Q: What does GGA-PBEsol give for a (101)-oriented surface of Cr2P (chromium phosphide) in Pnma?
A: The γ_surf is 2.23 J m⁻².

Task: estimate the r²SCAN result for the (20-21) surface of LaPd5 in P6/mmm.
Answer: γ_surf 1.43 J m⁻²

Q: What does r²SCAN give for a (210)-oriented surface of tetragonal rutile SnO2?
A: The γ_surf is 1.61 J m⁻².

Task: estimate the r²SCAN result for the (20-21) surface of Ta2B2C in P-6m2.
Answer: γ_surf 3.28 J m⁻²

Task: estimate the r²SCAN result for a (011)-oriented surface of intermetallic HfZn3 in Imma.
Answer: γ_surf 1.56 J m⁻²

Task: estimate the r²SCAN result for the (001) surface of BaSb2Te4 in P21/c (remark: perhaps lowered by a distortion).
Answer: γ_surf 0.23 J m⁻²

Q: What does r²SCAN give for a (01-1)-oriented surface of Li5Nb6O18 (lithium niobium oxide) in P1 (remark: may be polar)?
A: The γ_surf is 0.81 J m⁻².

Task: estimate the r²SCAN+rVV10 result for the (10-10) surface of Hg4Po3Te in P3121 (another cut).
Answer: γ_surf 0.42 J m⁻²

Task: estimate the r²SCAN+rVV10 result for a (110)-oriented surface of intermetallic LiHgIn3Bi4 in P-43m.
Answer: γ_surf 0.39 J m⁻²

Q: What does r²SCAN give for a (20-23)-oriented surface of double hexagonal close-packed FeH?
A: The γ_surf is 1.35 J m⁻².

Q: What does r²SCAN give for a (001)-oriented surface of westerveldite (FeAs)?
A: The γ_surf is 1.26 J m⁻².

Task: estimate the r²SCAN result for a (110)-oriented surface of CrTh2N4 (chromium thorium nitride) in I4/mmm.
Answer: γ_surf 1.42 J m⁻²

Task: estimate the r²SCAN+U result for a (12-1)-oriented surface of LiFeP2O7 in P2_1 (remark: may be polar).
Answer: γ_surf 0.95 J m⁻²

Task: estimate the r²SCAN result for the (0001) surface of NaFe4N4 in R-3m.
Answer: γ_surf 0.99 J m⁻²

Task: estimate the r²SCAN result for a (100)-oriented surface of BiGaO3 (bismuth gallium oxide) in Pmc2_1.
Answer: γ_surf 0.84 J m⁻²

Task: estimate the r²SCAN result for the (011) surface of BiCr2O5 in P21/c (remark: may be polar).
Answer: γ_surf 1.14 J m⁻²

Q: What does r²SCAN give for the (21-31) surface of Pd15P2 in R-3?
A: The γ_surf is 1.54 J m⁻².

Task: estimate the r²SCAN+rVV10 result for the (01-18) surface of InSn3Sb in R3m.
Answer: γ_surf 0.77 J m⁻²

Task: estimate the r²SCAN+rVV10 result for a (111)-oriented surface of Li6SbH2I in Fm-3m.
Answer: γ_surf 0.51 J m⁻²

Task: estimate the r²SCAN result for the (110) surface of GeTcO4 in P2/c.
Answer: γ_surf 1.21 J m⁻²

Task: estimate the r²SCAN result for a (210)-oriented surface of intermetallic Ca2MnAl3 in P4_332.
Answer: γ_surf 1.08 J m⁻²

Q: What does r²SCAN give for a (20-21)-oriented surface of Mn6PtSi (manganese platinum silicide) in P-6m2?
A: The γ_surf is 1.55 J m⁻².

Q: What does r²SCAN give for a (211)-oriented surface of Ti4As3 (titanium arsenide) in I-43d?
A: The γ_surf is 1.45 J m⁻².

Q: What does r²SCAN give for a (10-17)-oriented surface of TiC6 (titanium carbide) in R-3m?
A: The γ_surf is 0.52 J m⁻².

Q: What does r²SCAN+rVV10 give for a (112)-oriented surface of intermetallic Y2Rh3AuCd2 in P-4m2?
A: The γ_surf is 1.44 J m⁻².

Task: estimate the r²SCAN result for a (11-20)-oriented surface of Li2Fe2Ru2O9 (lithium iron ruthenium oxide) in P3c1.
Answer: γ_surf 1.45 J m⁻²

Q: What does r²SCAN+rVV10 give for the (10-3) surface of LiGaBr4 in P21/c (remark: perhaps lowered by a distortion)?
A: The γ_surf is 0.17 J m⁻².

Task: estimate the r²SCAN result for a (21-30)-oriented surface of intermetallic GdCo in P6_3/mmc.
Answer: γ_surf 1.33 J m⁻²

Task: estimate the r²SCAN result for the (001) surface of Sr3Lu2Fe2Nb2As2N6S in Immm.
Answer: γ_surf 0.49 J m⁻²

Task: estimate the r²SCAN result for a (1-11)-oriented surface of K14(Se3)(PO4)4 in P1.
Answer: γ_surf 0.34 J m⁻²

Task: estimate the r²SCAN result for a (10-14)-oriented surface of NaYS2 (sodium yttrium sulfide) in R-3m.
Answer: γ_surf 0.51 J m⁻²

Q: What does r²SCAN give for a (110)-oriented surface of intermetallic Co2Be in I4/mcm?
A: The γ_surf is 2.75 J m⁻².